First-principles data

compound & space group & system & method & remark & result \\
\hline
Ga4Al2PAs5 & P1 & - & r2SCAN & - & lattice parameter along the a axis 3.989 Å; b lattice parameter 6.899 Å; c-axis length 10.54 Å \\
Bi3Zn3MgK & R3m, rhombohedral & - & HSE06 & doubtful: it includes the strain energy of another functional's geometry & enthalpy of mixing ΔH_mix from the R-3m end members KMg4Bi3 and KZn4Bi3 -13.45 meV per atom \\
OsK2O2Cl4 (101) surface & I4/mmm, tetragonal & thickness t = 21.7 Å & r2SCAN+SOC & - & E_vac − E_CBM 4.40 eV \\
CaSrSi & P31m, trigonal & neutral antisite Ca on the Sr sublattice (Ca_Sr), 27-atom supercell & PBEsol & - & mean radial displacement of the defect's first coordination shell (positive outward) -0.025 Å; maximum host-atom displacement 0.042 Å \\
NiAl8MoTiTa & P3m1, trigonal & - & LDA & - & N(E) within ~0.4 eV of EF 0.440 states/eV per atom \\
Sc5Sn3 & P63/mcm & neutral Sn vacancy, 32-atom cell, Sn-rich & PBEsol & - & ΔEf 3.55 eV \\
Fe2Yb & P63/mmc, hexagonal & - & PBEsol & doubtful & N(E) within ~0.4 eV of EF 3.502 states/eV per atom \\
SrMo6Se8 & R-3 & P substituting for Se (3-fold site), 1 in 16 & PET-OMat-S (machine-learned potential) & - & substitutional energy 1.09 eV \\
211 MAX phase AlTa2C & - & Cd-on-Al substitution (Cd_Al), sublattice concentration 1/8 & PBEsol & - & N(E) within ~0.4 eV of EF 0.327 states/eV per atom \\
IrGaGe2 & Cmcm & (110) surface, 7.1 Å film & r2SCAN & - & mean nearest-neighbor separation 2.456 Å; z_max − z_min of the slab's atomic positions 6.004 Å; closest atom–atom distance 2.410 Å \\
Ge2As2Te5 & P-3m1, trigonal & Re-on-Ge substitution (Re_Ge), 12.5% Re doping & HSE06 & - & theoretical HOMO-LUMO energy gap ΔEHL 0.020 eV \\
In2PSb (110) surface & Amm2, orthorhombic & thickness t = 3.6 Å & PBEsol & - & mean nearest-neighbor separation 2.662 Å; z_max − z_min of the slab's atomic positions 2.780 Å; closest atom–atom distance 2.498 Å \\
ZnPt7Ca2P3 & I-4m2, tetragonal & neutral vacant P site (Va_P) (4-fold site), pure-element reservoirs, 26-atom supercell & PET-OMAD-S (machine-learned potential) & - & ΔEf 3.07 eV \\
Ga3BN2P2 & P3m1, trigonal & - & r2SCAN & - & volume per atom 13.6 A^3/atom \\
CuRhZrSi2 & F222, orthorhombic & - & AM05 & - & N(E) within ~0.4 eV of EF 0.491 states/eV per atom \\
Mo2VNb3Si4 & Amm2, orthorhombic & - & vdW-DF & - & theoretical electronic band gap 0.00 eV \\